compound  symmetry  functional  absorption cross section per particle volume (C_abs/V) for a small sphere immersed in water, 400 to 700 nm [μm²/μm³]  absorption cross section per particle volume (C_abs/V) for a small sphere immersed in water, 700 to 1350 nm [μm²/μm³]
Y6BiAs2P3  C2/m  DFT-r2SCAN  12  4.6
Hf4AuSb  C2/m  DFT-r2SCAN  13  4.6